First-principles data

DFT (LDA) run on Ba2SrS3 (space group #164) finished: hole mass (harmonic mean over directions) = 0.489 m_e